First-principles data

Crystal	Case	Theory	Remark	Result
amorphous SiO₂ with 4.1 F/nm²	ligand transfer F* + GaCl3 → Cl* + GaFCl2, which hands Cl to a top Si atom (originally bonded to 3 O and 1 F), simulation cell with a 1.45 nm² cross-section parallel to the surface	r²SCAN+rVV10	not checked against measurements; one patch of a glass that a learned potential made; the surface is metastable, as it has a lower form	energy of adsorption before the reaction step (negative if bound) -0.69 eV; E_rxn, isolated reactants to isolated products 0.92 eV; reaction energy from the separated reactants to the adsorbed products, before desorption -0.11 eV; desorption energy of the product molecule 1.03 eV
Si(110), with one H on each top Si atom	etch step (*Si)(*SiH)SiCl2 + HCl(g) → (*Si)SiCl3 + *SiH2 (HCl breaking the Si-Si chain bond; once the site has reacted with 1 HCl), 1.25 nm² cell	HSE06-D3(BJ)//r²SCAN+rVV10 with a CCSD(T) cluster correction	not checked against measurements	energy change on adsorption of the intact reactant (negative if bound) -0.22 eV
Ge(111), with one H on each top Ge atom	reaction Ge-H* + Si2Cl6 → Ge-Si(SiCl3)Cl2* + HCl (ligand exchange on a hydrogen-ended surface; SiCl3 = trichlorosilyl), cell cross-section 1.25 nm² parallel to the surface	r²SCAN+rVV10	not checked against measurements	energy of adsorption before reaction, with negative values for bound states -0.33 eV; energy of reaction between isolated reactants and isolated products 0.38 eV; reaction energy from separated reactants to adsorbed products, before desorption 0.19 eV; desorption energy E_des (gaseous product) 0.19 eV
bare β-Si3N4(0001)	reaction ZrCp(NMe2)3 → Zr(C5H5)(NMe2)2* + NMe2* (dissociative adsorption), 1.50 nm² cell	HSE06-D3(BJ)//r²SCAN+rVV10	not checked against measurements	energy change on reactant adsorption (adsorbed minus separated) -6.96 eV; reaction energy ΔEr with respect to the isolated reactants -6.14 eV